Calculations on H2 adsorbed on a full inhibitor layer of HCOOH (bound by HCOOH + OH* → CHO2* + H2O; 1.4 per nm²) on methylated a-SiO₂ (SiOCH model) with 2.8 Si-CH₃ and 1.4 OH per nm² (1.45 nm² supercell) with transition-state theory on rev-vdW-DF2//r²SCAN+rVV10 (remark: r2SCAN+rVV10 missed its lab check on layers' densities and losses; one patch of a glass that a learned potential made; the slab may have a lower form) yield an Arrhenius Ea for molecular desorption at 250 °C of 0.00 eV, a log10 of the first-order rate constant for molecular desorption in s⁻¹ at 150 °C of 12.0, a log10 of the first-order rate constant for molecular desorption in s⁻¹ at 250 °C of 12.1, a log10 of the first-order rate constant for molecular desorption in s⁻¹ at 350 °C of 12.1 and a log10 of the first-order rate constant for molecular desorption in s⁻¹ at 450 °C of 12.0.